formula; method; remark; formation energy [eV]
fourfold-coordinated vacancy adjacent to one Sn dopant in polar HfO2 at Δμ(O) = −2 eV; VASP (PBEsol, Makov-Payne); Fermi level 2 eV below the conduction edge; 2.76